Relaxed structures from a DFT study of an O vacancy in amorphous In2O3

They can include metastable forms and reference structures, such as a clean host or a free molecule. Learned potentials proposed many of the starting structures, and made any amorphous part.

A periodic cell (In72O107, charge +2), relaxed in r2SCAN:
179
Lattice="13.4625 0 0 0 13.4625 0 0 0 13.4625" pbc="T T T"
In 5.513 3.199 0.098
In 0.724 2.947 0.164
O 4.109 8.371 0.153
O 11.737 6.851 0.317
O 7.368 7.015 0.258
O 12.455 9.503 0.31
O 3.149 11.266 0.416
In 6.915 13.394 0.383
O 1.148 7.027 0.585
O 12.639 4.28 0.71
O 9.707 4.462 0.749
In 12.494 0.112 0.784
O 10.889 1.63 0.753
In 4.966 10.325 0.784
In 8.441 10.67 0.755
In 5.395 6.714 0.861
O 5.4 1.292 0.98
O 8.176 1.534 1.066
O 0.319 11.912 1.066
In 10.788 8.379 1.258
O 2.385 3.492 1.476
O 6.779 4.136 1.466
O 2.961 0.351 1.601
In 8.247 5.739 1.645
O 3.474 6.208 1.677
O 5.792 12.034 1.742
O 0.002 1.826 1.866
In 13.015 6.103 1.868
In 2.676 8.208 1.873
O 8.384 12.367 1.882
In 9.764 0.377 2.111
In 11.599 2.944 2.249
In 2.156 11.881 2.219
In 12.95 10.159 2.36
O 1.565 9.866 2.472
O 4.665 9.222 2.603
O 10.674 10.06 2.592
In 7.881 2.831 2.72
O 9.692 7.135 2.654
O 7.749 9.752 2.729
In 4.796 0.239 2.781
In 1.918 1.763 2.8
O 6.265 6.443 2.831
O 11.553 13.015 2.835
O 12.765 8.009 2.898
In 2.758 4.857 3.067
O 11.82 4.756 3.306
O 9.813 2.115 3.365
O 0.863 5.699 3.484
O 8.383 4.799 3.613
In 6.32 8.359 3.58
In 7.109 11.68 3.602
O 1.325 13.35 3.607
O 3.654 11.79 3.742
In 9.362 8.842 3.906
O 6.462 0.174 3.967
O 6.273 2.923 3.996
O 2.683 7.933 4.026
O 3.624 1.264 4.282
O 1.826 3.303 4.277
In 10.152 5.544 4.331
O 12.916 11.147 4.341
O 12.475 2.134 4.424
In 6.342 4.959 4.43
In 10.793 11.508 4.366
In 12.983 0.015 4.508
In 0.642 7.653 4.511
In 3.837 9.791 4.566
In 13.374 4.092 4.675
O 4.139 4.851 4.699
O 8.856 12.203 4.678
O 7.843 7.954 5.007
O 5.933 10.628 5.137
In 2.78 12.96 5.21
O 5.076 8.094 5.38
In 6.543 1.574 5.51
In 10.674 1.887 5.529
O 10.3 9.772 5.486
In 3.291 2.841 5.711
O 11.156 6.643 5.703
In 3.639 6.645 5.779
O 11.293 13.187 5.784
O 10.339 3.97 5.864
O 8.631 1.646 6.113
O 1.612 6.61 6.105
O 2.462 10.242 6.122
O 13.184 8.677 6.15
In 0.338 10.697 6.279
O 0.955 12.757 6.258
O 6.904 4.54 6.449
In 6.813 8.978 6.513
In 8.674 12.872 6.627
O 13.276 4.316 6.669
O 4.995 2.442 6.807
In 11.14 8.425 6.797
O 6.669 0.054 6.982
O 1.929 1.926 7.012
O 3.917 12.925 7.003
In 8.668 3.698 7.145
In 5.73 11.661 7.177
In 11.488 5.151 7.365
O 7.733 10.789 7.364
O 11.624 1.776 7.589
O 4.138 5.695 7.581
In 0.589 7.239 7.742
O 5.059 9.819 7.784
In 0.158 2.625 7.955
O 12.651 11.143 8.034
In 5.527 4.217 8.085
O 9.572 5.371 8.117
In 3.006 9.794 8.13
In 11.767 13.122 8.053
In 2.043 13.437 8.051
O 6.941 7.764 8.175
O 12.073 7.01 8.286
O 9.786 12.474 8.273
In 5.18 0.818 8.368
O 10.012 8.706 8.555
O 1.157 8.994 8.634
O 0.195 0.408 8.859
O 8.986 2.568 8.857
O 1.277 5.771 9.018
In 9.124 10.55 9
O 12.225 3.986 9.145
In 8.287 6.578 9.109
O 2.257 11.502 9.169
O 5.861 2.449 9.342
O 5.641 12.375 9.387
O 3.399 0.819 9.535
O 7.054 4.891 9.494
In 3.211 6.191 9.45
O 3.741 8.214 9.464
In 5.785 8.822 9.567
In 10.845 2.539 9.728
In 0.193 10.405 9.774
O 1.143 2.814 9.896
O 4.248 4.478 10.071
In 11.139 7.578 10.078
In 7.603 2.725 10.345
O 11.409 0.624 10.368
O 7.545 9.81 10.37
In 3.126 2.722 10.521
In 0.269 4.724 10.455
In 3.805 12.255 10.479
O 10.135 11.217 10.72
In 0.061 0.383 10.896
O 9.275 7.097 10.915
O 12.297 9.062 10.958
O 4.629 10.275 11.015
O 6.202 7.358 11.096
In 5.923 5.295 11.238
O 12.475 6.237 11.319
O 13.215 11.736 11.35
In 6.545 11.371 11.361
O 2.664 6.721 11.48
In 9.85 13.124 11.523
O 8.651 1.358 11.576
O 10.499 3.581 11.587
In 3.374 8.657 11.612
O 1.438 9.442 11.834
O 2.292 12.983 11.787
O 7.034 3.654 12.118
In 7.889 8.293 12.092
O 1.451 4.22 12.168
In 11.399 10.592 12.253
O 5.32 12.844 12.265
O 3.895 2.336 12.381
In 13.413 7.943 12.516
O 8.095 12.218 12.555
O 0.133 1.17 12.736
In 11.211 5.114 12.761
In 1.347 11.32 12.752
O 4.757 5.164 13.013
In 3.713 0.403 13.141
In 9.247 2.709 13.084
In 2.622 5.583 13.203
O 9.594 9.28 13.194
O 6.733 9.932 13.159
O 10.969 12.437 13.227

A periodic cell (In72O107, charge +2), relaxed in HSE06:
179
Lattice="13.4625 0 0 0 13.4625 0 0 0 13.4625" pbc="T T T"
In 5.519 3.196 0.083
In 0.703 2.953 0.17
O 4.11 8.362 0.176
O 7.34 7.034 0.272
O 12.408 9.501 0.311
O 11.739 6.849 0.359
O 3.157 11.239 0.436
In 6.917 13.4 0.394
O 1.138 7.024 0.575
O 9.666 4.491 0.678
In 12.509 0.101 0.778
O 10.914 1.627 0.801
O 12.632 4.27 0.773
In 4.96 10.315 0.82
In 8.39 10.67 0.761
In 5.376 6.694 0.873
O 5.411 1.297 0.977
O 0.326 11.902 1.043
O 8.202 1.531 1.055
In 10.744 8.381 1.236
O 2.363 3.462 1.492
O 6.78 4.134 1.456
O 2.983 0.328 1.597
In 8.237 5.742 1.622
O 3.447 6.194 1.674
O 5.808 12.032 1.746
O 0.022 1.793 1.856
In 13.022 6.105 1.897
In 2.668 8.2 1.871
O 8.398 12.364 1.886
In 9.766 0.374 2.129
In 2.147 11.868 2.213
In 11.65 2.894 2.321
O 1.549 9.857 2.429
In 12.944 10.12 2.367
O 9.676 7.144 2.64
O 4.674 9.217 2.623
O 10.697 10.028 2.604
In 7.907 2.847 2.686
O 7.74 9.758 2.736
In 4.801 0.225 2.772
In 1.931 1.742 2.786
O 6.245 6.435 2.842
O 11.549 13.005 2.829
O 12.81 7.991 2.928
In 2.748 4.836 3.06
O 11.825 4.737 3.335
O 9.809 2.107 3.369
O 0.869 5.681 3.509
O 8.39 4.81 3.587
In 6.314 8.346 3.588
In 7.117 11.676 3.62
O 1.322 13.341 3.596
O 3.626 11.76 3.744
In 9.354 8.837 3.896
O 6.427 0.142 3.993
O 6.325 2.897 3.984
O 2.682 7.941 4.015
O 3.612 1.242 4.26
O 1.826 3.28 4.276
In 10.153 5.518 4.331
O 12.914 11.14 4.338
O 12.465 2.132 4.409
In 6.339 4.923 4.406
In 10.796 11.498 4.37
In 12.983 0.002 4.483
In 0.669 7.647 4.53
In 3.839 9.78 4.579
In 13.388 4.081 4.691
O 4.139 4.85 4.675
O 8.864 12.193 4.692
O 7.827 7.996 5.007
O 5.93 10.636 5.155
In 2.783 12.946 5.199
O 5.063 8.097 5.387
In 6.566 1.564 5.506
O 10.305 9.758 5.459
In 10.679 1.879 5.55
In 3.276 2.793 5.7
O 11.105 6.636 5.711
In 3.653 6.629 5.773
O 11.318 13.196 5.763
O 10.331 3.955 5.877
O 8.642 1.63 6.14
O 1.639 6.658 6.138
O 2.459 10.219 6.131
O 13.179 8.681 6.151
O 0.973 12.751 6.246
In 0.348 10.698 6.268
O 6.907 4.505 6.424
In 6.802 9.001 6.514
In 8.657 12.854 6.637
O 13.255 4.321 6.67
O 4.987 2.432 6.77
In 11.134 8.421 6.776
O 6.663 0.049 6.977
O 1.911 1.925 7.01
O 3.905 12.932 6.992
In 8.669 3.704 7.156
In 5.719 11.668 7.185
In 11.47 5.16 7.368
O 7.725 10.807 7.378
O 11.651 1.773 7.585
O 4.154 5.689 7.572
In 0.58 7.277 7.752
O 5.054 9.833 7.792
In 0.165 2.646 7.967
O 12.687 11.189 8.019
In 11.779 13.138 8.03
In 2.03 13.442 8.046
In 5.529 4.202 8.058
O 9.548 5.405 8.089
In 3.006 9.803 8.139
O 6.982 7.819 8.183
O 9.81 12.463 8.244
In 5.165 0.816 8.348
O 12.068 7.008 8.281
O 10.093 8.789 8.547
O 1.152 9.026 8.634
O 0.205 0.433 8.894
O 9.013 2.639 8.895
In 9.117 10.561 9.005
O 12.219 3.995 9.145
O 1.27 5.87 9.072
In 8.249 6.557 9.121
O 2.265 11.515 9.159
O 5.915 2.436 9.266
In 3.228 6.191 9.427
O 5.613 12.391 9.378
O 3.396 0.833 9.52
O 7.017 4.9 9.48
O 3.743 8.219 9.454
In 5.783 8.829 9.564
In 10.863 2.547 9.751
In 0.172 10.417 9.751
O 1.185 2.923 9.851
O 4.24 4.455 10.038
In 11.136 7.61 10.061
In 7.595 2.725 10.347
O 11.387 0.62 10.362
In 0.256 4.763 10.447
O 7.523 9.834 10.381
In 3.125 2.714 10.507
In 3.8 12.261 10.464
O 10.115 11.226 10.731
In 13.459 0.338 10.915
O 9.264 7.15 10.871
O 12.295 9.078 10.96
O 4.614 10.277 11.012
O 6.222 7.343 11.066
In 5.869 5.293 11.221
O 12.454 6.261 11.337
O 13.241 11.709 11.347
In 6.518 11.364 11.389
O 2.81 6.694 11.477
In 9.829 13.123 11.519
O 8.686 1.39 11.575
O 10.615 3.544 11.633
In 3.386 8.653 11.623
O 2.323 12.952 11.805
O 1.449 9.403 11.891
O 6.961 3.658 12.068
In 7.867 8.289 12.088
O 1.374 4.273 12.206
In 11.397 10.606 12.245
O 5.329 12.86 12.268
O 3.877 2.334 12.372
In 13.379 7.957 12.544
O 8.077 12.229 12.563
O 0.129 1.177 12.72
In 11.247 5.11 12.798
In 1.378 11.297 12.754
O 4.749 5.15 13.03
In 3.722 0.407 13.135
In 9.343 2.675 13.098
In 2.614 5.595 13.193
O 9.548 9.29 13.206
O 6.703 9.939 13.163
O 11.003 12.464 13.179

A periodic cell (In72O107, charge +2), relaxed in r2SCAN:
179
Lattice="13.4625 0 0 0 13.4625 0 0 0 13.4625" pbc="T T T"
In 5.457 3.172 0.11
O 4.058 8.321 0.141
In 0.677 2.905 0.217
O 7.293 6.949 0.202
O 11.715 6.819 0.316
O 12.401 9.466 0.317
In 6.871 13.361 0.414
O 3.067 11.149 0.451
O 1.112 7.022 0.589
O 9.653 4.426 0.744
In 12.428 0.069 0.82
O 10.833 1.582 0.823
O 12.578 4.232 0.779
In 4.923 10.287 0.771
In 8.372 10.614 0.799
In 5.343 6.672 0.881
O 5.343 1.253 0.985
O 8.126 1.51 1.098
O 0.261 11.865 1.095
In 10.716 8.339 1.256
O 2.366 3.398 1.515
O 6.705 4.117 1.479
O 2.91 0.284 1.609
In 8.194 5.711 1.62
O 3.419 6.165 1.682
O 5.759 11.987 1.74
O 13.426 1.77 1.908
In 12.982 6.068 1.884
In 2.639 8.186 1.864
O 8.352 12.347 1.875
In 9.696 0.363 2.219
In 2.097 11.827 2.244
In 11.574 2.901 2.308
In 12.892 10.111 2.389
O 9.602 7.082 2.547
O 1.505 9.816 2.533
O 4.652 9.183 2.587
In 7.816 2.816 2.729
O 10.686 9.955 2.688
In 4.749 0.168 2.791
In 1.886 1.702 2.836
O 6.234 6.431 2.828
O 7.788 9.741 2.761
O 12.75 7.956 2.898
O 11.506 12.986 2.872
In 2.729 4.798 3.071
O 9.769 2.128 3.421
O 11.8 4.724 3.373
O 0.84 5.65 3.493
In 6.352 8.363 3.544
O 8.323 4.757 3.613
In 7.116 11.647 3.615
O 1.282 13.297 3.645
O 3.623 11.751 3.741
O 6.431 0.146 3.956
O 6.226 2.909 4.029
O 2.679 7.894 4.014
In 9.514 8.618 4.079
O 3.591 1.202 4.301
O 1.806 3.257 4.313
In 10.096 5.459 4.335
In 6.305 4.957 4.44
O 12.869 11.124 4.386
In 10.736 11.477 4.376
O 12.445 2.111 4.469
In 0.641 7.648 4.48
In 3.831 9.754 4.556
O 8.848 12.344 4.632
In 12.94 13.434 4.551
In 13.371 4.058 4.723
O 4.111 4.819 4.699
O 7.779 7.929 5.004
O 5.915 10.624 5.142
In 2.742 12.891 5.234
O 10.639 7.134 5.291
O 5.045 8.08 5.367
In 6.538 1.536 5.508
In 10.655 1.883 5.588
O 10.162 9.909 5.621
In 3.296 2.79 5.719
In 3.607 6.628 5.752
O 11.255 13.189 5.839
O 10.364 4.021 5.938
O 1.572 6.594 6.082
O 13.1 8.633 6.119
O 2.428 10.233 6.095
O 8.608 1.693 6.152
In 0.289 10.653 6.318
O 0.92 12.717 6.303
O 6.871 4.565 6.469
In 6.78 8.952 6.501
In 8.677 12.829 6.632
O 13.25 4.303 6.725
O 5.002 2.417 6.84
In 11.058 8.47 6.819
O 6.671 0.034 6.993
O 1.928 1.871 7.012
O 3.903 12.884 7.012
In 8.621 3.705 7.173
In 5.717 11.636 7.169
O 7.71 10.775 7.361
O 11.608 1.79 7.638
In 11.477 4.964 7.581
O 4.072 5.663 7.556
In 0.512 7.234 7.69
O 5.025 9.799 7.774
In 0.202 2.589 8.017
In 5.486 4.218 8.091
O 9.545 5.372 8.149
In 2.972 9.782 8.106
O 12.623 11.148 8.08
In 11.741 13.119 8.1
In 2.015 13.387 8.072
O 11.97 6.941 8.174
O 6.903 7.744 8.169
O 9.745 12.477 8.311
In 5.17 0.767 8.374
O 1.084 9.018 8.53
O 9.986 8.7 8.6
O 0.196 0.451 8.922
O 8.945 2.57 8.89
O 1.188 5.854 9.038
In 9.079 10.539 9.011
In 8.218 6.559 9.141
O 2.226 11.464 9.191
O 12.243 3.879 9.269
In 3.151 6.185 9.416
O 5.624 12.333 9.403
O 3.383 0.733 9.542
O 5.705 2.411 9.451
O 7.031 4.828 9.491
O 3.683 8.206 9.451
In 5.739 8.81 9.555
In 10.794 2.452 9.799
O 1.326 2.957 9.823
In 0.167 10.349 9.8
O 4.254 4.533 10.06
In 11.102 7.525 10.059
O 11.383 0.535 10.379
In 3.29 2.674 10.433
In 7.531 2.687 10.357
O 7.5 9.788 10.368
In 0.31 4.724 10.498
In 3.771 12.212 10.509
O 10.076 11.175 10.74
O 9.243 7.063 10.922
O 12.249 9.014 10.949
In 0.034 0.282 10.957
O 6.211 7.321 11.031
O 4.593 10.231 11.026
In 5.909 5.282 11.26
O 12.417 6.203 11.299
In 6.505 11.348 11.364
O 13.167 11.67 11.375
O 2.602 6.689 11.458
In 9.799 13.073 11.549
O 8.645 1.342 11.566
O 10.495 3.518 11.631
In 3.318 8.625 11.605
O 1.378 9.407 11.799
O 2.226 12.934 11.818
O 6.978 3.619 12.127
In 7.851 8.27 12.086
O 1.322 4.248 12.275
In 11.34 10.539 12.262
O 5.23 12.789 12.274
O 3.853 2.325 12.375
In 13.349 7.902 12.522
O 8.031 12.202 12.566
O 0.052 1.15 12.76
In 11.184 5.071 12.784
In 1.289 11.258 12.785
O 4.704 5.139 13.01
In 3.652 0.402 13.147
In 9.231 2.652 13.117
In 2.583 5.585 13.199
O 9.544 9.264 13.196
O 6.69 9.893 13.157
O 10.938 12.392 13.229

A periodic cell (In72O107, charge +2), relaxed in HSE06:
179
Lattice="13.4625 0 0 0 13.4625 0 0 0 13.4625" pbc="T T T"
In 5.467 3.166 0.089
In 0.654 2.916 0.218
O 7.27 6.986 0.226
O 4.052 8.325 0.167
O 12.348 9.47 0.328
O 11.716 6.83 0.369
O 3.101 11.205 0.442
In 6.881 13.37 0.422
O 1.1 7.007 0.587
O 9.616 4.457 0.683
In 12.45 0.064 0.806
O 12.581 4.237 0.836
In 4.908 10.283 0.812
In 8.309 10.616 0.801
O 10.869 1.584 0.864
In 5.326 6.66 0.884
O 5.364 1.255 0.974
O 8.162 1.511 1.077
O 0.274 11.868 1.062
In 10.657 8.355 1.229
O 2.329 3.401 1.528
O 6.714 4.112 1.462
O 2.935 0.288 1.611
In 8.183 5.72 1.604
O 3.4 6.155 1.683
O 5.768 11.995 1.734
O 13.442 1.75 1.898
In 12.986 6.078 1.926
In 2.63 8.171 1.872
O 8.362 12.35 1.872
In 9.708 0.357 2.217
In 2.093 11.832 2.228
In 11.622 2.859 2.374
O 1.505 9.822 2.443
In 12.896 10.066 2.396
O 9.578 7.101 2.529
O 4.656 9.181 2.611
In 7.85 2.831 2.691
O 7.749 9.759 2.745
O 10.704 9.916 2.708
In 4.758 0.167 2.779
In 1.894 1.696 2.821
O 6.218 6.422 2.834
O 12.812 7.945 2.948
O 11.503 12.97 2.865
In 2.713 4.792 3.074
O 9.769 2.112 3.417
O 11.801 4.707 3.402
O 0.839 5.635 3.537
In 6.351 8.352 3.541
O 8.333 4.767 3.59
In 7.117 11.641 3.63
O 1.279 13.297 3.625
O 3.593 11.723 3.74
O 6.401 0.114 3.978
O 6.28 2.878 4.004
O 2.669 7.91 4.012
In 9.528 8.596 4.085
O 3.577 1.19 4.277
O 1.802 3.241 4.314
In 6.298 4.914 4.408
In 10.096 5.428 4.352
O 12.875 11.11 4.373
In 10.741 11.464 4.375
O 12.435 2.104 4.459
In 0.668 7.63 4.531
In 12.942 13.418 4.523
In 3.832 9.745 4.574
In 13.374 4.042 4.744
O 4.11 4.826 4.679
O 8.849 12.309 4.653
O 7.773 7.992 5
O 5.903 10.635 5.165
In 2.747 12.886 5.213
O 10.618 7.112 5.293
O 5.04 8.08 5.371
In 6.556 1.527 5.501
In 10.657 1.86 5.607
O 10.194 9.887 5.602
In 3.268 2.744 5.714
In 3.635 6.614 5.766
O 11.284 13.186 5.813
O 10.363 3.995 5.946
O 1.617 6.639 6.143
O 2.419 10.19 6.116
O 8.616 1.679 6.176
O 13.113 8.629 6.151
In 0.3 10.657 6.296
O 0.944 12.71 6.277
O 6.868 4.518 6.435
In 6.765 8.979 6.499
In 8.645 12.794 6.643
O 13.224 4.303 6.732
O 4.981 2.402 6.787
In 11.068 8.454 6.808
O 6.659 0.025 6.978
O 1.901 1.883 7.029
O 3.884 12.899 6.997
In 8.621 3.707 7.165
In 5.693 11.643 7.186
O 7.697 10.791 7.381
O 11.632 1.768 7.629
In 11.452 4.971 7.588
O 4.105 5.656 7.566
In 0.517 7.244 7.734
O 5.012 9.808 7.783
In 0.179 2.588 8.023
In 5.492 4.183 8.064
O 9.51 5.432 8.065
In 2.963 9.775 8.127
O 12.657 11.171 8.055
In 11.748 13.117 8.078
In 2.009 13.393 8.059
O 11.974 6.932 8.19
O 6.945 7.807 8.177
O 9.766 12.459 8.281
In 5.157 0.777 8.354
O 10.069 8.772 8.597
O 1.09 9.008 8.594
O 0.202 0.435 8.931
O 9.006 2.68 8.924
In 9.072 10.542 9.019
O 1.196 5.875 9.089
In 8.191 6.547 9.136
O 2.236 11.476 9.176
O 5.844 2.407 9.315
O 12.212 3.895 9.259
In 3.171 6.164 9.411
O 3.688 8.191 9.443
O 5.589 12.351 9.379
O 3.383 0.779 9.525
O 6.991 4.863 9.478
In 5.733 8.811 9.553
In 10.817 2.45 9.843
In 0.14 10.366 9.777
O 1.245 2.956 9.851
O 4.219 4.456 10.034
In 11.099 7.562 10.06
O 11.381 0.527 10.371
In 7.558 2.711 10.352
O 7.478 9.806 10.38
In 3.18 2.669 10.479
In 0.263 4.74 10.502
In 3.768 12.23 10.488
O 10.062 11.184 10.748
O 9.225 7.113 10.878
In 0.011 0.27 10.957
O 6.198 7.31 11.025
O 12.25 9.032 10.965
O 4.571 10.233 11.008
In 5.839 5.273 11.231
O 12.399 6.229 11.328
In 6.474 11.341 11.385
O 13.193 11.657 11.367
O 8.721 1.392 11.545
O 2.74 6.661 11.464
In 9.788 13.075 11.541
In 3.33 8.619 11.613
O 10.63 3.491 11.689
O 2.239 12.93 11.809
O 1.394 9.373 11.878
O 6.906 3.626 12.071
In 7.82 8.268 12.079
O 5.23 12.812 12.239
O 1.289 4.271 12.281
In 11.343 10.564 12.258
O 3.833 2.305 12.38
In 13.322 7.925 12.564
O 8.008 12.228 12.555
O 0.055 1.16 12.746
In 11.216 5.082 12.835
In 1.322 11.254 12.775
O 4.696 5.125 13.026
In 3.662 0.379 13.146
In 9.338 2.626 13.132
In 2.573 5.587 13.199
O 9.493 9.286 13.199
O 6.65 9.91 13.153
O 10.964 12.425 13.189
